Simulation summary

Task: estimate the LDA result for Ga3InSb4 in P-43m (remark: doubtful).
Answer: vt (polycrystal) 1.791 km s⁻¹ and Debye characteristic temperature from elastic data 194.4 K

Q: What does PET-OMat-S (machine-learned potential) give for Ir9Ce2La in R3m?
A: The vt (polycrystal) is 1.898 km s⁻¹ and the Debye characteristic temperature from elastic data is 241.5 K.

Q: What does MACE-MPA-0 (machine-learned potential) give for SnMg2SiP4 in I-4?
A: The vt (polycrystal) is 3.165 km s⁻¹ and the Debye characteristic temperature from elastic data is 370.9 K.

Task: estimate the PET-MAD-S 1.6 (machine-learned potential) result for W2ThLaB8 in Amm2.
Answer: vt (polycrystal) 4.165 km s⁻¹ and Debye characteristic temperature from elastic data 607.8 K

Q: What does MACE-MPA-0+D3(BJ) (machine-learned potential) give for Hf2SiGeO8 in P-1?
A: The vt (polycrystal) is 3.847 km s⁻¹ and the Debye characteristic temperature from elastic data is 584.0 K.

Q: What does GGA-PBE give for AlSc2N3 in C2/m?
A: The vt (polycrystal) is 5.936 km s⁻¹ and the Debye characteristic temperature from elastic data is 889.7 K.

Q: What does PET-MAD-S 1.6 (machine-learned potential) give for GaAl2Rh3Th3 in Amm2?
A: The vt (polycrystal) is 1.967 km s⁻¹ and the Debye characteristic temperature from elastic data is 240.2 K.

Task: estimate the PET-OMAD-S (machine-learned potential) result for Zr2Hf2Si4Se3S in I4mm.
Answer: vt (polycrystal) 3.224 km s⁻¹ and Debye characteristic temperature from elastic data 410.2 K

Task: estimate the GGA-PBEsol result for SnHfZn4O8 in F-43m.
Answer: vt (polycrystal) 2.615 km s⁻¹ and Debye characteristic temperature from elastic data 388.2 K

Task: estimate the GGA-PBEsol result for Cd3ZnMg2O6 in Cm.
Answer: vt (polycrystal) 2.221 km s⁻¹ and Debye characteristic temperature from elastic data 311.2 K

Q: What does r2SCAN+rVV10 give for Ti4CN3 in Pm-3m?
A: The vt (polycrystal) is 6.461 km s⁻¹ and the Debye characteristic temperature from elastic data is 1000 K.

Task: estimate the PET-OMat-S (machine-learned potential) result for Cd2Zn2SSeTe2 in Pm.
Answer: vt (polycrystal) 1.887 km s⁻¹ and Debye characteristic temperature from elastic data 205.3 K

Task: estimate the MACE-MPA-0 (machine-learned potential) result for SnZn2Mg2SiO8 in Imm2.
Answer: vt (polycrystal) 3.428 km s⁻¹ and Debye characteristic temperature from elastic data 515.0 K

Task: estimate the optB88-vdW result for AlIn3N4 in P-43m.
Answer: vt (polycrystal) 3.124 km s⁻¹ and Debye characteristic temperature from elastic data 423.7 K

Q: What does MACE-MPA-0 (machine-learned potential) give for BeMgO2 in Cm?
A: The vt (polycrystal) is 4.662 km s⁻¹ and the Debye characteristic temperature from elastic data is 732.9 K.

Task: estimate the GGA-PBE result for In4P3N in P-43m.
Answer: vt (polycrystal) 2.551 km s⁻¹ and Debye characteristic temperature from elastic data 296.0 K

Q: What does MACE-MPA-0 (machine-learned potential) give for ZrVB4 in Immm?
A: The vt (polycrystal) is 6.079 km s⁻¹ and the Debye characteristic temperature from elastic data is 951.1 K.

Task: estimate the SevenNet-l3i5 (machine-learned potential) result for SnHfPb4Sb2O13 in Cm.
Answer: vt (polycrystal) 2.808 km s⁻¹ and Debye characteristic temperature from elastic data 379.3 K

Q: What does MACE-MPA-0 (machine-learned potential) give for Al3Ba3Si2Ge in R32?
A: The vt (polycrystal) is 2.744 km s⁻¹ and the Debye characteristic temperature from elastic data is 298.2 K.

Q: What does MACE-MPA-0+D3(BJ) (machine-learned potential) give for Al2GaInO6 in Cm?
A: The vt (polycrystal) is 3.193 km s⁻¹ and the Debye characteristic temperature from elastic data is 481.8 K.

Task: estimate the SevenNet-0+D3(BJ) (machine-learned potential) result for Ca2SrBaF8 in P2/m.
Answer: vt (polycrystal) 2.615 km s⁻¹ and Debye characteristic temperature from elastic data 346.6 K

Q: What does MACE-MPA-0 (machine-learned potential) give for NbTaTi2O8 in Immm?
A: The vt (polycrystal) is 3.608 km s⁻¹ and the Debye characteristic temperature from elastic data is 533.4 K.

Task: estimate the GGA-PBEsol result for Sn3SiO8 in P2.
Answer: vt (polycrystal) 3.811 km s⁻¹ and Debye characteristic temperature from elastic data 573.6 K

Task: estimate the r²SCAN result for Be6P2BiAs in Fmm2.
Answer: vt (polycrystal) 3.694 km s⁻¹ and Debye characteristic temperature from elastic data 491.5 K